First-principles data

* orthorhombic In<sub>3</sub>AsSb<sub>2</sub> (Imm2, No. 44), (010) surface plane, t<sub>film</sub> = 20.3 Å: r2SCAN meta-GGA average nearest-neighbor distance 2.713 Å, distance between the top and bottom atomic planes of the slab 18.67 Å, minimum nearest-neighbour distance 2.623 Å
* Heusler MnNi<sub>2</sub>Sb, (110) surface plane, t<sub>film</sub> = 8.4 Å: DFT (PBEsol) average nearest-neighbor distance 2.497 Å, distance between the top and bottom atomic planes of the slab 7.189 Å, minimum nearest-neighbour distance 2.451 Å
* AlCu (R-3m), (10-10) surface, 5.6 Å film: DFT (PBEsol) average nearest-neighbor distance 2.483 Å, distance between the top and bottom atomic planes of the slab 4.764 Å, minimum nearest-neighbour distance 2.439 Å
* B2 IrAl, (110) surface plane, t<sub>film</sub> = 14.8 Å: DFT (PBEsol) average nearest-neighbor distance 2.539 Å, distance between the top and bottom atomic planes of the slab 12.97 Å, minimum nearest-neighbour distance 2.478 Å
* Rh2O3(II)-type indium sesquioxide, (010) surface plane, t<sub>film</sub> = 5.6 Å: DFT (PBE) average nearest-neighbor distance 2.095 Å, distance between the top and bottom atomic planes of the slab 4.815 Å, minimum nearest-neighbour distance 2.019 Å
* orthorhombic lead dibromide (Cmce, No. 64), 2D form, 2-layer-thick film: r2SCAN+rVV10 average nearest-neighbor distance 3.039 Å, height difference Δz between the highest and lowest atoms 9.885 Å, average spacing between adjacent layers 6.514 Å
* CdI2-type tin(IV) selenide, 2D form, 2-layer-thick film: r2SCAN+D3(BJ) average nearest-neighbor distance 2.712 Å, height difference Δz between the highest and lowest atoms 9.386 Å, average spacing between adjacent layers 6.233 Å
* rhombohedral SnZnSe<sub>2</sub> (tin zinc selenide) (R3m, No. 160), 2D form, 1-layer: PBE+D3(BJ) average nearest-neighbor distance 2.563 Å, height difference Δz between the highest and lowest atoms 4.898 Å, a-axis length 3.991 Å
* tetragonal ZrAgZnC<sub>2</sub> (zirconium silver zinc carbide) (I-4m2, No. 119), (100) surface plane, t<sub>film</sub> = 6.1 Å: DFT (PBE) average nearest-neighbor distance 2.030 Å, distance between the top and bottom atomic planes of the slab 4.516 Å, minimum nearest-neighbour distance 1.720 Å
* rock-salt indium(II) telluride, (001) surface plane, t<sub>film</sub> = 9.4 Å: DFT (PBE) average nearest-neighbor distance 3.116 Å, distance between the top and bottom atomic planes of the slab 6.652 Å, minimum nearest-neighbour distance 3.089 Å
* hexagonal Fe<sub>2</sub>SeTe (P-6m2, No. 187), (11-20) surface plane, t<sub>film</sub> = 5.8 Å: DFT (PBEsol) average nearest-neighbor distance 2.382 Å, distance between the top and bottom atomic planes of the slab 4.165 Å, minimum nearest-neighbour distance 2.319 Å
* Fe3Ni2, (001) film, about 13 Å thick ({100} on the underlying tetragonal axes), with Pd for the outermost Ni: DFT (PBEsol) average nearest-neighbor distance 2.453 Å, height difference Δz between the highest and lowest atoms 12.28 Å, distance from a substituent to the closest unsubstituted atom of the slab 2.544 Å